First-principles data

A gold substitutional on platinum in C15 Pt₂La (1 in 16) was studied in DFT-PBEsol, where its substitutional energy equals 0.85 eV. A titanium substitutional on hafnium in ZrHfAsP (space group P3̄m1) (1 in 8) was studied in MS-PBEl (remark: doubtful: it includes the strain energy of another functional's geometry), where its substitutional energy equals 0.31 eV. A niobium substitutional on tantalum (site 1 of 2) in Ir₃Ta (space group R3̄m) (1 in 12) was studied in DFT-HSE06, where its substitutional energy equals 0.31 eV. Within r²SCAN+rVV10, an iodine substitutional on tellurium (next to 3 As) in Sn₂As₂Te₅ (space group P3̄m1) (1 in 20) is found to have a substitutional energy of 0.03 eV. Within DFT-PBEsol, Cl substituting for P (site 2 of 7) in TaNbMo5P7 (space group P3m1) (1 in 21) is found to have a substitutional energy of 2.29 eV. A zinc substitutional on gallium in GaCo₂Zr₅ (space group I4/mcm) (1 in 4) was studied in vdW-DF-C09 (remark: doubtful: it includes the strain energy of another functional's geometry), where its substitutional energy equals 0.77 eV. Within OFR2, an aluminum substitutional on zinc (site 1 of 3) in ZnSe (space group R3m) (1 in 12) (remark: doubtful: it includes the strain energy of another functional's geometry) is found to have a substitutional energy of 1.24 eV. An antimony substitutional on sulfur in 1T-TiS₂ (1 in 18) was studied in DFT (LDA), where its substitutional energy equals 2.15 eV. As substituting for Si (site 3 of 4) in Ge5Si2 (space group Cm) (1 in 12) was studied in r²SCAN+SOC (remark: doubtful: it includes the strain energy of another functional's geometry), where its substitutional energy equals 0.62 eV. Cd substituting for Ga in ZrNi4Ga (space group F-43m) (1 in 4) was studied in MS0, where its substitutional energy equals 0.65 eV. Within optPBE-vdW, a nickel substitutional on copper in Ga₅Cu₂Ba (space group Immm) (1 in 8) (remark: doubtful: it includes the strain energy of another functional's geometry) is found to have a substitutional energy of -0.56 eV. A silicon substitutional on carbon in monoclinic Ag₂CO₃ (1 in 6) was studied in DFT-HSE06 (remark: doubtful: it includes the strain energy of another functional's geometry), where its substitutional energy equals -3.20 eV. Within DFT-PBEsol, an yttrium substitutional on zirconium in Sn₄Cu₂ZrHf (space group P4mm) (1 in 4) is found to have a substitutional energy of -0.45 eV. Within r²SCAN+SOC, As substituting for Ti in Ti2C (space group Fd-3m) (1 in 32) is found to have a substitutional energy of 3.06 eV. An oxygen substitutional on carbon (next to 6 Ta) in VTa₄C₅ (space group I4/mmm) (1 in 25) was studied in DFT-r2SCAN (remark: doubtful: the cells may differ in a second way, such as a distortion that only some of them made, so their differences needn't come from the stated change), where its substitutional energy equals -2.54 eV. An aluminum substitutional on gallium in GaRu₅Ti₄ (space group P4/mmm) (1 in 4) was studied in DFT-PBEsol, where its substitutional energy equals -0.55 eV. Al substituting for Fe in ScMnFe4 (space group F-43m) (1 in 16) was studied in PET-OMat-S (machine-learned potential), where its substitutional energy equals -0.52 eV. Within DFT-r2SCAN, a sulfur substitutional on oxygen in anti-ThCr2Si2-type BiLa₂O₂ (1 in 10) (remark: doubtful) is found to have a substitutional energy of 4.11 eV. A boron substitutional on tellurium (6-fold site) in rhombohedral As₂Te₃ (1 in 21) was studied in rVV10, where its substitutional energy equals 2.64 eV. Within DFT-HSE06, Ag substituting for Pd (next to 8 Pd and 4 Te) in Pd5Au2Te (space group C2/m) (1 in 20) is found to have a substitutional energy of 0.15 eV. Within DFT-PBEsol, H substituting for N in rock-salt MnN (space group Fm-3m) (1 in 16) (remark: not the ground state) is found to have a substitutional energy of 0.09 eV. An antimony substitutional on selenium (site 5 of 7) in MoW₃Se₇Te (space group Pm) (1 in 28) was studied in rVV10, where its substitutional energy equals 2.00 eV. A chlorine substitutional on sulfur (site 1 of 2) in Cd₂SSe (space group P1̄) (1 in 9) was studied in DFT-PBEsol (remark: doubtful), where its substitutional energy equals -1.00 eV. Cu substituting for Al in Co2AlSi2 (space group P-3m1) (1 in 6) was studied in MACE-MPA-0 (machine-learned potential), where its substitutional energy equals 1.23 eV.